Relaxed structures from a DFT study of S on Si's site next to interstitial C in Si (Fd-3m)

They can include metastable forms and reference structures, such as a clean host or a free molecule. Learned potentials proposed many of the starting structures, and made any amorphous part.

A periodic cell (CSSi255, charge +1, net moment 1 μB), relaxed in HSE06:
257
Lattice="-10.8781 10.8781 10.8781 10.8781 -10.8781 10.8781 10.8781 10.8781 -10.8781" pbc="T T T"
Si 10.871 8.159 -8.16
Si 9.501 6.805 -6.807
Si 12.231 9.514 -6.795
Si 9.479 12.203 -6.784
Si 6.793 14.95 -6.795
Si 6.921 9.605 -6.515
Si 10.863 5.442 -5.442
Si 13.593 8.159 -5.434
Si 10.874 10.87 -5.43
Si 8.149 13.598 -5.426
Si 5.437 16.312 -5.434
Si 5.483 5.36 -5.325
Si 8.238 8.114 -5.325
Si 5.437 10.95 -5.317
Si 9.516 4.081 -4.073
Si 12.229 6.801 -4.078
Si 4.065 4.039 -4.011
Si 6.81 6.788 -4.006
Si 4.077 9.52 -4.019
Si 9.558 9.533 -4.011
Si 6.814 12.292 -3.995
Si 5.444 2.693 -2.677
Si 2.711 5.431 -2.678
Si 8.175 5.422 -2.677
Si 13.594 5.437 -2.723
Si 5.439 8.158 -2.672
Si 10.905 8.154 -2.677
Si 2.709 10.889 -2.686
Si 8.166 10.886 -2.678
Si 5.43 13.633 -2.669
Si 9.524 1.356 -1.359
Si 12.241 4.073 -1.359
Si 17.671 4.072 -1.363
Si 14.956 6.797 -1.363
Si 4.076 17.674 -1.365
Si 4.072 1.339 -1.335
Si 1.349 4.067 -1.337
Si 6.802 4.066 -1.331
Si 4.074 6.794 -1.328
Si 9.531 6.795 -1.331
Si 1.348 9.524 -1.333
Si 6.804 9.523 -1.328
Si 4.073 12.249 -1.333
Si 2.711 2.706 0.016
Si 8.17 2.705 0.014
Si 13.603 2.707 -0.005
Si 19.031 2.704 -0.004
Si -0.013 5.431 0.014
Si 5.44 5.431 0.02
Si 10.892 5.427 0.014
Si 16.313 5.434 -0.004
Si 2.71 8.16 0.019
Si 8.167 8.157 0.02
Si -0.015 10.892 0.013
Si 5.437 10.887 0.019
Si 2.705 13.612 0.013
Si 2.714 19.033 -0.006
Si 17.649 1.343 1.345
Si 1.344 1.344 1.367
Si 6.804 1.347 1.366
Si 12.309 1.289 1.363
Si 9.55 4.047 1.368
Si 4.074 4.068 1.369
Si 14.958 4.07 1.356
Si 1.348 6.794 1.368
Si 6.807 6.79 1.371
Si 12.25 6.793 1.366
Si 4.068 9.529 1.37
Si 9.53 9.523 1.369
Si 6.804 12.249 1.368
Si 1.322 12.275 1.369
Si 4.074 14.969 1.364
Si 1.35 17.679 1.354
Si 5.439 -2.716 2.725
Si 10.887 -2.719 2.719
Si 13.733 -0.136 2.66
Si 2.713 -0.013 2.717
Si 8.168 -0.009 2.723
Si 18.988 -0.047 2.704
Si -0.031 2.691 2.723
Si 5.441 2.707 2.72
Si 10.926 2.671 2.713
Si 16.317 2.71 2.719
Si 2.706 5.425 2.72
Si 8.179 5.418 2.717
Si 13.606 5.429 2.723
Si -0.012 8.16 2.719
Si 5.438 8.16 2.719
Si 10.89 8.156 2.72
Si 2.696 10.901 2.716
Si 8.172 10.891 2.72
Si 5.437 13.609 2.719
Si -0.056 13.653 2.714
Si 2.711 16.327 2.72
S 16.05 -2.451 3.553
Si 4.074 -4.072 4.078
Si 9.525 -4.074 4.083
Si 6.803 -1.362 4.083
Si 12.284 -1.386 4.062
Si 4.077 1.345 4.071
Si 9.54 1.342 4.076
Si 14.983 1.313 4.062
Si 1.339 4.059 4.075
Si 6.809 4.066 4.071
Si 12.255 4.057 4.076
Si -1.374 6.797 4.071
Si 4.074 6.792 4.07
Si 9.532 6.788 4.071
Si 14.959 6.794 4.083
Si 1.349 9.525 4.07
Si 6.806 9.523 4.069
Si 4.072 12.248 4.07
Si -1.373 12.252 4.074
Si 1.345 14.97 4.074
Si 14.871 -4.201 4.362
Si 5.44 -5.427 5.43
Si 8.164 -2.718 5.444
Si 5.439 -0.005 5.437
Si 10.911 -0.017 5.427
Si 2.713 2.703 5.422
Si 8.171 2.706 5.429
Si 13.614 2.686 5.427
Si -0.014 5.434 5.424
Si 5.442 5.43 5.418
Si 10.891 5.426 5.429
Si -2.732 8.157 5.43
Si 2.713 8.159 5.418
Si 8.168 8.155 5.418
Si -5.44 10.882 5.444
Si -0.011 10.887 5.425
Si 5.438 10.885 5.418
Si -2.723 13.612 5.437
Si 2.711 13.608 5.425
Si 10.877 -5.43 5.452
Si 13.525 -2.718 5.561
Si 9.517 -6.8 6.801
Si 6.8 -4.079 6.801
Si 4.078 -1.359 6.801
Si 9.53 -1.359 6.797
Si 1.358 1.359 6.8
Si 6.803 1.355 6.789
Si 12.245 1.353 6.8
Si -1.359 4.081 6.801
Si 4.078 4.063 6.765
Si 9.526 4.071 6.785
Si 14.956 4.067 6.797
Si -4.08 6.798 6.801
Si 1.345 6.799 6.768
Si 6.803 6.794 6.769
Si 12.243 6.794 6.789
Si -6.8 9.519 6.801
Si -1.376 9.524 6.778
Si 4.075 9.523 6.768
Si 9.535 9.519 6.765
Si -4.082 12.246 6.801
Si 1.35 12.247 6.779
Si 6.798 12.252 6.768
Si 4.073 14.973 6.778
Si 12.184 -4.095 6.883
Si 5.435 2.715 8.137
Si 2.7 5.415 8.099
Si 8.161 5.436 8.129
Si -0.02 8.156 8.123
Si 5.439 8.158 8.112
Si 10.883 8.162 8.137
Si 2.713 10.885 8.122
Si 8.182 10.897 8.099
Si 5.441 13.617 8.123
Si 10.879 -8.158 8.16
Si 8.156 -5.441 8.163
Si 5.439 -2.719 8.159
Si 10.843 -2.71 8.209
Si 2.721 0.003 8.162
Si 8.164 0.005 8.154
Si -0.001 2.719 8.16
Si 10.879 2.718 8.155
Si -2.718 5.441 8.163
Si 13.592 5.433 8.154
Si -5.44 8.158 8.159
Si -8.162 10.877 8.162
Si -2.718 10.881 8.155
Si 0.001 13.596 8.158
Si 4.059 6.775 9.429
Si 6.823 9.538 9.429
Si 9.493 -4.085 9.547
Si 1.38 -1.353 9.543
Si 6.801 -1.357 9.514
Si -1.348 1.37 9.542
Si 4.083 1.368 9.516
Si 9.514 1.371 9.521
Si -4.074 4.104 9.547
Si 1.364 4.083 9.508
Si 6.803 4.074 9.483
Si 12.227 4.083 9.52
Si -1.353 6.804 9.516
Si 9.523 6.794 9.483
Si -4.078 9.519 9.515
Si 1.328 9.533 9.459
Si 12.229 9.514 9.516
Si 9.514 12.233 9.508
Si 4.065 12.269 9.46
Si 2.677 8.125 10.75
Si 5.412 5.433 10.798
Si 8.164 8.186 10.798
Si 5.472 10.919 10.75
Si 2.734 -2.722 10.889
Si 8.14 -2.717 10.893
Si 0.013 0.008 10.894
Si 5.442 0.005 10.872
Si -2.712 2.732 10.892
Si 2.725 2.734 10.876
Si 8.147 2.738 10.874
Si 0.015 5.445 10.875
Si -5.442 5.457 10.893
Si 10.859 5.45 10.874
Si -2.715 8.162 10.875
Si -5.437 10.864 10.889
Si 0.012 10.872 10.874
Si 10.863 10.872 10.876
Si 4.174 9.422 11.984
Si 6.657 6.94 12.105
Si 9.502 -6.813 12.243
Si 6.784 -4.083 12.243
Si 4.09 -1.356 12.239
Si 9.506 -1.355 12.242
Si 1.375 1.375 12.245
Si 6.796 1.369 12.232
Si -1.346 4.095 12.243
Si 4.103 4.097 12.227
Si 9.436 4.161 12.241
Si -4.076 6.813 12.243
Si 1.376 6.826 12.223
Si -6.803 9.507 12.239
Si -1.351 9.517 12.234
Si 9.5 9.495 12.227
C 5.399 8.198 12.728
Si 8.146 -5.446 13.596
Si 5.435 -2.72 13.603
Si 2.732 0.006 13.595
Si 8.148 0.008 13.598
Si 5.438 2.727 13.597
Si 0.029 2.75 13.602
Si -2.713 5.451 13.596
Si 2.767 5.488 13.582
Si 8.024 5.573 13.577
Si 1.374 -1.358 14.949
Si -4.078 4.093 14.949
Si 6.792 4.096 14.949
Si 6.791 -1.355 14.956
Si -1.34 1.38 14.953
Si 4.083 1.366 14.961
Si 1.395 4.118 14.972
Si 2.724 -2.72 16.315
Si 0.016 0.006 16.3
Si -2.715 2.733 16.302
Si 2.728 2.723 16.326
Si 1.36 1.361 17.678

A periodic cell (CSSi255, charge +1, net moment 1 μB), relaxed in DD-r2SCAN (8.5% exact exchange):
257
Lattice="-10.8755 10.8755 10.8755 10.8755 -10.8755 10.8755 10.8755 10.8755 -10.8755" pbc="T T T"
Si 10.868 8.157 -8.158
Si 9.498 6.805 -6.806
Si 12.228 9.511 -6.794
Si 9.477 12.199 -6.783
Si 6.919 9.602 -6.515
Si 10.86 5.441 -5.441
Si 13.59 8.157 -5.433
Si 10.872 10.867 -5.429
Si 8.148 13.594 -5.425
Si 5.436 16.307 -5.433
Si 5.479 5.358 -5.324
Si 8.235 8.115 -5.324
Si 5.437 10.947 -5.316
Si 9.513 4.08 -4.072
Si 12.226 6.8 -4.077
Si 4.064 4.037 -4.009
Si 6.808 6.786 -4.007
Si 4.076 9.518 -4.018
Si 9.556 9.53 -4.009
Si 6.813 12.288 -3.995
Si 5.443 2.691 -2.676
Si 2.71 5.429 -2.678
Si 8.173 5.421 -2.677
Si 13.591 5.436 -2.723
Si 5.438 8.155 -2.672
Si 10.903 8.151 -2.676
Si 2.708 10.886 -2.685
Si 8.165 10.884 -2.678
Si 5.429 13.629 -2.669
Si 12.238 4.072 -1.359
Si 17.667 4.071 -1.363
Si 14.953 6.795 -1.363
Si 4.076 17.67 -1.365
Si 4.072 1.338 -1.335
Si 1.349 4.065 -1.336
Si 6.801 4.065 -1.331
Si 4.073 6.792 -1.328
Si 9.529 6.793 -1.331
Si 1.348 9.522 -1.332
Si 6.802 9.52 -1.328
Si 4.072 12.246 -1.332
Si 2.71 2.705 0.015
Si 8.168 2.704 0.013
Si 13.601 2.706 -0.005
Si 19.026 2.703 -0.004
Si -0.013 5.429 0.014
Si 5.439 5.429 0.019
Si 10.89 5.426 0.013
Si 16.31 5.432 -0.004
Si 2.71 8.158 0.018
Si 8.165 8.155 0.019
Si -0.015 10.889 0.012
Si 5.436 10.884 0.018
Si 2.705 13.609 0.012
Si 2.714 19.028 -0.006
Si 17.645 1.342 1.344
Si 1.344 1.343 1.366
Si 6.802 1.346 1.365
Si 12.305 1.289 1.361
Si 9.548 4.046 1.367
Si 4.073 4.066 1.368
Si 14.955 4.068 1.355
Si 1.348 6.792 1.367
Si 6.806 6.788 1.37
Si 12.248 6.791 1.365
Si 4.067 9.527 1.369
Si 9.528 9.521 1.368
Si 6.802 12.246 1.367
Si 1.322 12.272 1.368
Si 4.073 14.966 1.364
Si 1.35 17.675 1.354
Si 5.438 -2.715 2.724
Si 10.885 -2.719 2.718
Si 13.728 -0.134 2.66
Si 2.712 -0.013 2.716
Si 8.166 -0.01 2.721
Si 18.983 -0.049 2.704
Si -0.031 2.69 2.722
Si 5.44 2.706 2.718
Si 10.923 2.67 2.713
Si 16.313 2.709 2.718
Si 2.705 5.424 2.719
Si 8.177 5.417 2.715
Si 13.603 5.428 2.721
Si -0.012 8.158 2.717
Si 5.437 8.157 2.717
Si 10.887 8.154 2.718
Si 2.696 10.898 2.715
Si 8.17 10.888 2.719
Si -0.056 13.649 2.713
Si 5.436 13.606 2.717
Si 2.71 16.323 2.719
S 16.06 -2.466 3.55
Si 4.074 -4.071 4.077
Si 9.523 -4.074 4.081
Si 6.802 -1.362 4.081
Si 12.281 -1.386 4.062
Si 4.076 1.345 4.07
Si 9.538 1.341 4.075
Si 14.98 1.313 4.061
Si 1.339 4.058 4.073
Si 6.807 4.064 4.069
Si 12.253 4.056 4.075
Si 17.667 4.071 4.081
Si -1.373 6.795 4.07
Si 4.073 6.79 4.068
Si 9.53 6.786 4.069
Si 14.956 6.792 4.081
Si 1.349 9.522 4.068
Si 6.804 9.521 4.068
Si -1.373 12.25 4.072
Si 4.071 12.245 4.068
Si 1.344 14.966 4.072
Si 14.867 -4.201 4.361
Si 5.439 -5.426 5.428
Si 8.162 -2.718 5.443
Si 5.438 -0.006 5.435
Si 10.908 -0.017 5.425
Si 2.712 2.702 5.42
Si 8.17 2.705 5.427
Si 13.611 2.685 5.425
Si -0.014 5.432 5.422
Si 5.441 5.428 5.416
Si 10.889 5.424 5.427
Si -2.731 8.155 5.428
Si 2.712 8.157 5.417
Si 8.166 8.153 5.416
Si -5.439 10.879 5.442
Si -0.011 10.884 5.423
Si 5.437 10.882 5.417
Si -2.723 13.609 5.435
Si 2.71 13.605 5.423
Si 10.875 -5.429 5.451
Si 13.522 -2.718 5.56
Si 9.514 -6.799 6.799
Si 6.798 -4.078 6.798
Si 4.078 -1.359 6.799
Si 9.528 -1.359 6.795
Si 1.358 1.359 6.798
Si 6.802 1.353 6.786
Si 12.242 1.352 6.799
Si -1.359 4.079 6.799
Si 4.078 4.061 6.763
Si 9.524 4.07 6.782
Si 14.953 4.066 6.795
Si -4.079 6.796 6.798
Si 1.345 6.797 6.765
Si 6.802 6.792 6.766
Si 12.241 6.792 6.786
Si -6.798 9.516 6.799
Si -1.375 9.522 6.776
Si 4.074 9.52 6.766
Si 9.532 9.516 6.763
Si -4.081 12.243 6.798
Si 1.35 12.244 6.776
Si 6.797 12.249 6.765
Si 4.072 14.969 6.776
Si 12.181 -4.095 6.881
Si 5.434 2.713 8.134
Si 2.7 5.414 8.097
Si 8.16 5.434 8.127
Si -0.02 8.154 8.121
Si 5.438 8.156 8.109
Si 10.881 8.16 8.134
Si 2.712 10.882 8.119
Si 8.18 10.894 8.097
Si 5.44 13.614 8.121
Si 10.876 -8.156 8.158
Si 8.154 -5.44 8.161
Si 5.438 -2.719 8.156
Si 10.84 -2.71 8.206
Si 2.72 0.002 8.16
Si 8.162 0.005 8.152
Si -0.001 2.718 8.157
Si 10.877 2.717 8.152
Si -2.717 5.44 8.16
Si 13.589 5.432 8.152
Si -5.438 8.156 8.156
Si -8.16 10.874 8.16
Si -2.717 10.878 8.153
Si 0.001 13.593 8.155
Si 4.059 6.773 9.426
Si 6.821 9.535 9.426
Si 9.491 -4.085 9.544
Si 1.38 -1.353 9.54
Si 6.8 -1.357 9.511
Si -1.347 1.369 9.539
Si 4.083 1.368 9.513
Si 9.512 1.37 9.518
Si -4.073 4.103 9.544
Si 1.364 4.082 9.505
Si 6.802 4.071 9.479
Si 12.224 4.081 9.518
Si -1.352 6.802 9.513
Si 9.522 6.792 9.479
Si -4.077 9.516 9.512
Si 1.329 9.529 9.457
Si 12.226 9.511 9.513
Si -1.353 12.231 9.517
Si 9.512 12.23 9.505
Si 4.064 12.265 9.457
Si 2.678 8.124 10.747
Si 5.47 10.916 10.747
Si 5.411 5.43 10.793
Si 8.164 8.183 10.793
Si 2.733 -2.722 10.886
Si 8.138 -2.717 10.89
Si 0.014 0.008 10.891
Si 5.441 0.005 10.869
Si -2.711 2.731 10.889
Si 2.725 2.734 10.873
Si 8.145 2.737 10.871
Si 0.016 5.443 10.872
Si 10.857 5.449 10.871
Si -5.44 5.455 10.89
Si -2.714 8.16 10.872
Si -5.435 10.86 10.886
Si 0.012 10.869 10.87
Si 10.86 10.869 10.873
Si 4.173 9.421 11.981
Si 6.658 6.935 12.096
Si 9.5 -6.812 12.239
Si 6.783 -4.083 12.239
Si 4.09 -1.356 12.236
Si 9.504 -1.355 12.239
Si 1.375 1.374 12.241
Si 6.795 1.368 12.229
Si -1.345 4.094 12.239
Si 4.102 4.096 12.223
Si 9.434 4.16 12.238
Si -4.075 6.811 12.239
Si 1.377 6.824 12.22
Si -6.801 9.504 12.236
Si -1.35 9.514 12.231
Si 9.498 9.492 12.223
C 5.4 8.193 12.716
Si 8.144 -5.445 13.592
Si 5.434 -2.72 13.599
Si 2.731 0.006 13.592
Si 8.146 0.008 13.595
Si 0.029 2.749 13.598
Si 5.437 2.726 13.593
Si -2.712 5.45 13.592
Si 2.767 5.486 13.579
Si 8.022 5.572 13.573
Si 1.374 -1.358 14.945
Si -1.34 1.379 14.949
Si -4.076 4.092 14.945
Si 6.789 4.096 14.946
Si 6.789 -1.355 14.952
Si 4.083 1.366 14.957
Si 1.394 4.117 14.968
Si 2.724 -2.719 16.311
Si 0.016 0.006 16.296
Si -2.714 2.732 16.297
Si 2.727 2.722 16.323
Si 1.36 1.36 17.673

A periodic cell (CSSi255, charge +1, net moment 1 μB), relaxed in r2SCAN:
257
Lattice="-10.8885 10.8885 10.8885 10.8885 -10.8885 10.8885 10.8885 10.8885 -10.8885" pbc="T T T"
Si 10.88 8.166 -8.168
Si 9.508 6.813 -6.814
Si 12.242 9.522 -6.802
Si 9.488 12.213 -6.79
Si 6.926 9.612 -6.522
Si 10.872 5.448 -5.448
Si 13.606 8.167 -5.44
Si 10.885 10.879 -5.435
Si 8.157 13.611 -5.431
Si 5.443 16.327 -5.439
Si 5.485 5.365 -5.33
Si 8.245 8.124 -5.33
Si 5.443 10.96 -5.322
Si 9.525 4.085 -4.077
Si 12.241 6.808 -4.082
Si 4.069 4.042 -4.013
Si 6.816 6.794 -4.011
Si 4.081 9.529 -4.022
Si 9.568 9.541 -4.013
Si 6.821 12.303 -4
Si 5.449 2.694 -2.679
Si 2.713 5.435 -2.681
Si 8.183 5.427 -2.68
Si 13.607 5.442 -2.726
Si 5.445 8.165 -2.676
Si 10.916 8.161 -2.679
Si 2.711 10.899 -2.688
Si 8.175 10.897 -2.681
Si 5.435 13.645 -2.672
Si 12.253 4.077 -1.361
Si 17.688 4.075 -1.364
Si 14.971 6.803 -1.365
Si 4.081 17.691 -1.366
Si 4.076 1.339 -1.336
Si 1.35 4.07 -1.338
Si 6.809 4.07 -1.332
Si 4.078 6.8 -1.33
Si 9.54 6.801 -1.332
Si 1.349 9.533 -1.334
Si 6.81 9.532 -1.33
Si 4.077 12.261 -1.334
Si 2.713 2.707 0.016
Si 8.178 2.707 0.013
Si 13.617 2.709 -0.006
Si 19.048 2.705 -0.004
Si -0.013 5.435 0.014
Si 5.445 5.435 0.019
Si 10.903 5.432 0.013
Si 16.329 5.438 -0.004
Si 2.713 8.168 0.018
Si 8.175 8.165 0.019
Si 5.442 10.897 0.018
Si 2.708 13.625 0.012
Si 2.717 19.051 -0.006
Si 17.666 1.342 1.346
Si 1.345 1.344 1.368
Si 6.811 1.348 1.367
Si 12.32 1.29 1.363
Si 4.078 4.071 1.37
Si 9.559 4.051 1.368
Si 14.973 4.073 1.357
Si 1.35 6.8 1.369
Si 6.814 6.796 1.372
Si 12.262 6.799 1.367
Si 4.072 9.538 1.371
Si 9.539 9.532 1.37
Si 1.324 12.286 1.369
Si 6.811 12.26 1.369
Si 4.078 14.983 1.365
Si 1.351 17.696 1.355
Si 5.444 -2.719 2.727
Si 10.898 -2.722 2.721
Si 13.745 -0.135 2.661
Si 19.004 -0.05 2.708
Si 2.715 -0.013 2.72
Si 8.176 -0.01 2.725
Si -0.031 2.692 2.725
Si 5.446 2.709 2.722
Si 10.937 2.673 2.715
Si 16.332 2.712 2.721
Si 2.708 5.43 2.722
Si 8.187 5.424 2.719
Si 13.62 5.434 2.725
Si -0.012 8.167 2.721
Si 5.443 8.167 2.72
Si 10.901 8.164 2.722
Si 2.699 10.911 2.718
Si 8.18 10.902 2.722
Si 5.443 13.622 2.721
Si -0.056 13.666 2.716
Si 2.713 16.343 2.722
S 16.079 -2.469 3.552
Si 4.078 -4.076 4.082
Si 9.535 -4.078 4.086
Si 6.81 -1.364 4.086
Si 12.296 -1.388 4.066
Si 4.081 1.346 4.075
Si 9.55 1.343 4.079
Si 14.998 1.314 4.066
Si 1.34 4.063 4.078
Si 6.816 4.069 4.074
Si 12.268 4.06 4.079
Si 17.688 4.075 4.086
Si -1.375 6.803 4.074
Si 4.078 6.798 4.073
Si 9.541 6.794 4.074
Si 14.974 6.8 4.086
Si 1.35 9.534 4.073
Si 6.812 9.532 4.073
Si -1.374 12.264 4.077
Si 4.076 12.26 4.073
Si 1.346 14.985 4.077
Si 14.886 -4.205 4.367
Si 5.445 -5.432 5.435
Si 8.172 -2.721 5.449
Si 5.444 -0.006 5.441
Si 10.922 -0.018 5.432
Si 2.715 2.705 5.426
Si 8.18 2.708 5.433
Si 13.628 2.688 5.432
Si -0.014 5.439 5.428
Si 5.448 5.434 5.422
Si 10.902 5.43 5.433
Si -2.734 8.165 5.435
Si 2.715 8.167 5.423
Si 8.176 8.163 5.422
Si -5.445 10.892 5.449
Si -0.011 10.897 5.429
Si 5.443 10.895 5.423
Si -2.726 13.626 5.441
Si 2.713 13.621 5.429
Si 10.888 -5.436 5.457
Si 13.539 -2.722 5.567
Si 9.526 -6.807 6.807
Si 6.806 -4.083 6.807
Si 4.083 -1.36 6.807
Si 9.54 -1.361 6.803
Si 1.36 1.36 6.806
Si 6.81 1.355 6.794
Si 12.257 1.353 6.807
Si -1.36 4.084 6.807
Si 4.083 4.066 6.771
Si 9.536 4.074 6.79
Si 14.971 4.07 6.803
Si -4.084 6.804 6.807
Si 1.347 6.805 6.773
Si 6.81 6.8 6.774
Si 12.255 6.8 6.794
Si -6.806 9.527 6.808
Si -1.377 9.533 6.784
Si 4.078 9.532 6.774
Si 9.544 9.527 6.771
Si -4.086 12.258 6.807
Si 1.351 12.259 6.784
Si 6.805 12.263 6.773
Si 4.077 14.987 6.784
Si 12.196 -4.1 6.889
Si 5.441 2.716 8.143
Si 2.703 5.42 8.106
Si 8.17 5.44 8.135
Si -0.02 8.163 8.13
Si 5.444 8.166 8.118
Si 10.894 8.169 8.143
Si 2.715 10.895 8.128
Si 8.19 10.907 8.106
Si 5.447 13.63 8.13
Si 10.889 -8.166 8.168
Si 8.164 -5.447 8.17
Si 5.445 -2.722 8.166
Si 10.853 -2.714 8.216
Si 2.724 0.002 8.17
Si 8.172 0.004 8.162
Si -0.001 2.721 8.167
Si 10.89 2.72 8.162
Si -2.72 5.446 8.17
Si 13.606 5.438 8.162
Si -5.445 8.165 8.166
Si -8.169 10.886 8.17
Si -2.721 10.892 8.162
Si 0.001 13.609 8.165
Si 4.064 6.781 9.438
Si 6.829 9.546 9.438
Si 6.808 -1.359 9.522
Si 4.088 1.369 9.525
Si 9.524 1.372 9.529
Si 1.366 4.087 9.517
Si 6.81 4.076 9.49
Si 12.238 4.086 9.529
Si -1.354 6.811 9.524
Si 9.534 6.8 9.49
Si -4.082 9.528 9.524
Si 1.33 9.541 9.468
Si 12.241 9.522 9.525
Si -1.355 12.246 9.528
Si 9.523 12.244 9.517
Si 4.069 12.28 9.468
Si 9.502 -4.09 9.556
Si 1.382 -1.355 9.552
Si -1.348 1.371 9.551
Si -4.077 4.108 9.556
Si 5.418 5.436 10.804
Si 2.681 8.134 10.759
Si 8.174 8.192 10.804
Si 5.476 10.929 10.759
Si 2.737 -2.725 10.9
Si 8.148 -2.72 10.903
Si 0.014 0.008 10.904
Si 5.448 0.005 10.882
Si 10.874 0.014 10.901
Si -2.714 2.735 10.902
Si 2.729 2.737 10.886
Si 8.155 2.74 10.884
Si -5.447 5.462 10.903
Si 0.016 5.451 10.885
Si 10.87 5.455 10.884
Si -2.717 8.17 10.885
Si -5.442 10.873 10.9
Si 0.012 10.882 10.883
Si 10.873 10.881 10.886
Si 4.182 9.428 11.997
Si 6.662 6.948 12.111
Si 6.803 1.37 12.244
Si 4.108 4.102 12.238
Si 1.38 6.833 12.235
Si -1.351 9.525 12.245
Si 9.508 9.502 12.238
Si 9.511 -6.821 12.254
Si 6.791 -4.088 12.254
Si 4.095 -1.357 12.25
Si 9.515 -1.356 12.254
Si 1.377 1.376 12.256
Si -1.346 4.099 12.254
Si 9.445 4.165 12.252
Si -4.079 6.819 12.254
Si -6.809 9.515 12.25
C 5.407 8.203 12.73
Si 8.153 -5.452 13.609
Si 5.44 -2.723 13.616
Si 2.735 0.006 13.608
Si 8.156 0.008 13.611
Si 5.444 2.73 13.609
Si 0.029 2.753 13.614
Si -2.715 5.457 13.609
Si 2.772 5.494 13.597
Si 8.03 5.58 13.588
Si 1.376 -1.36 14.963
Si 6.797 -1.357 14.97
Si -1.341 1.381 14.967
Si 4.088 1.368 14.975
Si -4.081 4.097 14.963
Si 1.397 4.122 14.987
Si 6.797 4.102 14.963
Si 2.727 -2.723 16.33
Si 0.016 0.006 16.315
Si -2.717 2.736 16.316
Si 2.731 2.725 16.342
Si 1.361 1.362 17.695
